Calculated properties

The (0001) surface of CoCu4 (R-3m) (10.3 Å film) was studied in PBEsol, where its work function φ equals 4.96 eV.
Within rMS-RPBEl, a (110) slab of FePd2Au (P4/mmm, no. 123) (7.8 Å thick film) is found to have a work function φ of 4.72 eV.
Within r2SCAN+SOC, a (100) slab of HfNbSn (I4/mmm, no. 139) (8.0 Å thick film) is found to have a work function φ of 4.35 eV.
The (001) surface of CaNi4Sn6 (I-42m) (4.7 Å film) was studied in HSE06, where its work function φ equals 4.29 eV.
The (001) surface of Y3PSb2 (I4/mmm) (8.9 Å film) was studied in HSE06, where its work function φ equals 4.21 eV.
A (110) slab of Zr4NiZn3 (P4/mmm, no. 123) (11.5 Å thick film) was studied in LDA, where its work function φ equals 4.19 eV.
A (010) slab of Pd5Se (C2/m, no. 12) (8.7 Å thick film) was studied in HSE06, where its work function φ equals 5.03 eV.
A Sb atom occupying a Hf lattice site (next to 6 S) in a sheet of Hf2TiS5Se (25% Sb doping) was studied in LAK, where its work function φ equals 5.97 eV.
The (001) surface of Sc6MnGa5 (Immm) (20.8 Å film) was studied in HSE06, where its work function φ equals 4.02 eV.
A (001) slab of alpha-yttrium dicarbide (9.2 Å thick film) was studied in MS0, where its work function φ equals 4.08 eV.
Within r2SCAN, a 2D slab of LuHCl is found to have a work function φ of 3.10 eV.
Within r2SCAN, a (11-20) slab of CrV2MoN4 (P3m1, no. 156) (4.1 Å thick film) is found to have a work function φ of 4.07 eV.
Within BEEF-vdW, a (10-10) slab of Hf3Rh2PdAl3 (P-62m, no. 189) (18.5 Å thick film) is found to have a work function φ of 4.25 eV.
Within TASK, a (001) slab of filled beta-Mn-type Mo3Pd2N (10.2 Å thick film) is found to have a work function φ of 3.84 eV.
Within HSE06, a (0001) slab of TaCo3 (P63/mmc, no. 194) (8.2 Å thick film) is found to have a work function φ of 4.68 eV.
A (100) film of SrPd2Si2 (about 8 Å thick, with Pt for the outermost Pd) was studied in PBEsol, where its work function φ equals 3.90 eV.
Within LDA, a (010) slab of ScPdAg (Cmcm, no. 63) (13.7 Å thick film) is found to have a work function φ of 4.33 eV.
A (010) slab of Zr2Pt2Ga (C2/c, no. 15) (5.6 Å thick film) was studied in HSE12, where its work function φ equals 3.79 eV.
Within PBEsol, a (11-20) slab of TiTaC (P3m1, no. 156) (4.6 Å thick film) is found to have a work function φ of 3.65 eV.
A (110) slab of Ti5Rh4Pd (P4/mmm, no. 123) (8.2 Å thick film) was studied in HISS, where its work function φ equals 4.34 eV.
The (100) surface of La2SbTe3 (P4/nmm) (11.1 Å film) was studied in LDA, where its work function φ equals 4.86 eV.
A (11-20) slab of GaAl5 (P-6m2, no. 187) (7.1 Å thick film) was studied in PBEsol, where its work function φ equals 4.18 eV.
A (100) slab of W2RuPt (I4/mmm, no. 139) (7.8 Å thick film) was studied in BEEF-vdW, where its work function φ equals 4.93 eV.
A (101) slab of Ti3Ru2Pt (P4/mmm, no. 123) (5.9 Å thick film) was studied in LDA, where its work function φ equals 3.53 eV.